{"formula": "NbSi3C4", "sg": "P3m1", "xc": "PET-OMAD-S (machine-learned potential)", "E_form [eV per atom]": -0.10}
{"formula": "strontium hafnium oxide SrHfO3", "sg": "P4/mbm", "xc": "DFT-PBEsol", "E_form [eV per atom]": -3.47, "measured": "SrHfO3 (Pnma): formation enthalpy -426.26 kcal/mol (298 K)"}
{"formula": "BaSeO4", "sg": "F-43m", "xc": "DFT-r2SCAN", "remark": "doubtful: it includes the strain energy of another functional's geometry", "E_form [eV per atom]": -1.66, "measured": "BaSeO4 (Pnma): formation enthalpy -280 kcal/mol (298 K)"}
{"formula": "intermetallic AgCu2Al", "sg": "F-43m", "xc": "MACE-MPA-0 (machine-learned potential)", "E_form [eV per atom]": -0.06}
{"formula": "Y2O3", "sg": "P21/m", "xc": "DFT-PBE", "E_form [eV per atom]": -3.52, "measured": "Y2O3 (C-type, Ia-3): formation enthalpy -1905 kJ/mol"}
{"formula": "lithium iron chloride Li2FeCl4", "sg": "Cmmm", "xc": "DFT-PBEsol", "E_form [eV per atom]": -1.38}
{"formula": "intermetallic Pd3Au2InSn2", "sg": "Pmm2", "xc": "DFT-r2SCAN", "remark": "doubtful: it includes the strain energy of another functional's geometry", "E_form [eV per atom]": -0.26}
{"formula": "intermetallic Mo6AgPt", "sg": "Pm-3", "xc": "DFT-PBEsol", "E_form [eV per atom]": 0.10}